DFT results

## MoCu3S4 (space group P-43m), on the lattice of MoCu3Se4
DFT (r2SCAN) results
net magnetization: 0.1 Bohr magnetons per atom

## PrRhSi (space group P4/nmm, tetragonal), on the lattice of PrCoSi
DFT (r2SCAN) results
net magnetization: 0.8 Bohr magnetons per atom

## FeCo3N (space group Pm-3m), +2.4% uniaxial strain along [110], other dimensions held
SCAN results
net magnetization: 1.6 Bohr magnetons per atom

## La₂NiVO₆ (space group R3̄, rhombohedral), at 1.5 GPa
DFT (r2SCAN) results
net magnetization: 0.1 Bohr magnetons per atom

## TiWAl₁₀ (space group P312, trigonal), +1.5% biaxial strain in the (0001) plane, other dimensions held
SCAN+rVV10 results
remark: doubtful
net magnetization: 0.1 Bohr magnetons per atom

## VCu₈ (space group I4/mmm, tetragonal), +3% uniaxial strain along [001]
DFT (r2SCAN) results
remark: not the ground state
net magnetization: 0.3 Bohr magnetons per atom

## pyrochlore Y₂Ru₂O₇, -1% biaxial strain in the (001) plane
DFT (PBEsol) results
net magnetization: 0.1 Bohr magnetons per atom

## YMn₂Co₂ (space group I4/mmm, tetragonal)
TM results
remark: not the ground state
net magnetization: 1.1 Bohr magnetons per atom

## Co₄Pt₃ (space group Imm2, orthorhombic)
DFT (r2SCAN) results
net magnetization: 1.3 Bohr magnetons per atom

## CoNiPt₂ (space group P6̄m2, hexagonal)
TM results
net magnetization: 0.8 Bohr magnetons per atom

## CoPt5 (space group Amm2)
hybrid DFT (HSE06) results
net magnetization: 0.7 Bohr magnetons per atom

## LiCrSe₂ (space group R3̄m, rhombohedral)
hybrid DFT (HSE06) results
net magnetization: 0.8 Bohr magnetons per atom

## BaVCoP₂ (space group I4̄m2, tetragonal)
LAK results
net magnetization: 0.5 Bohr magnetons per atom

## TmIn3 (space group Pm-3m)
DFT (PBEsol) results
net magnetization: 0.3 Bohr magnetons per atom

## Ni3Fe (space group P63/mmc)
DFT (r2SCAN) results
net magnetization: 1.3 Bohr magnetons per atom
measured: Fe0.25Ni0.75 (Pm-3m): saturation moment per atom = 1.22 μB (single crystal, 300 K, atomically ordered, volume magnetization)

## Pd₂Co₃Pt₂Ni (space group I4̄m2, tetragonal), -0.75% biaxial strain in the (100) plane
DFT (PBEsol) results
net magnetization: 1.0 Bohr magnetons per atom

## murdochite-type Mg₆MnO₈, -0.5% uniaxial strain along [001]
BEEF-vdW results
net magnetization: 0.2 Bohr magnetons per atom

## Ti2Co4GaAl (space group P4/mmm), P4/mmm order with 100% unlike pairs
DFT (r2SCAN) results
net magnetization: 0.3 Bohr magnetons per atom

## CrMoO₃ (space group R3̄c, rhombohedral)
SCAN results
net magnetization: 0.7 Bohr magnetons per atom

## Cs₂MoI₃Br₃ (space group P3̄m1, trigonal), +1% biaxial strain in the (0001) plane
DFT (PBEsol) results
net magnetization: 0.2 Bohr magnetons per atom

## Er₂CuO₄ (space group I4/mmm, tetragonal)
PBEsol+SOC results
net magnetization: 0.8 Bohr magnetons per atom

## Ti₂Co₃Al (space group P4/mmm, tetragonal)
DFT (r2SCAN) results
net magnetization: 0.4 Bohr magnetons per atom

## Eu₃Bi₂ (space group R3̄c, rhombohedral)
DFT (PBEsol) results
net magnetization: 4.2 Bohr magnetons per atom

## FeAl (space group Pm3̄m, cubic), +3% shear strain between [001] and [110]
MN15-L results
net magnetization: 1.1 Bohr magnetons per atom

## PuIn₃ (space group Pm3̄m, cubic)
mBEEF results
net magnetization: 0.0 Bohr magnetons per atom

## beta-oxygen (O), +2% biaxial strain in the (0001) plane, other dimensions held
HSEsol results
net magnetization: 1.0 Bohr magnetons per atom

## Ti₃Ru (space group Fm3̄m, cubic), at 10 GPa
r2SCAN+SOC results
net magnetization: 0.7 Bohr magnetons per atom

## Y₂CoNi₄Si₃ (space group P4̄m2, tetragonal), at 2 GPa
TASK results
net magnetization: 0.3 Bohr magnetons per atom

## TaTiVZrS₈ (space group P2/m, monoclinic)
rev-vdW-DF2 results
net magnetization: 0.1 Bohr magnetons per atom

## Co₆BSn₂ (space group P6̄2m, hexagonal)
DFT (r2SCAN) results
net magnetization: 0.9 Bohr magnetons per atom

## CrAsS₄ (space group C2/m, monoclinic), started as C2/m (form 1)
TASK results
net magnetization: 0.5 Bohr magnetons per atom

## Rb₂MoOCl₅ (space group I4mm, tetragonal)
DFT (LDA) results
net magnetization: 0.1 Bohr magnetons per atom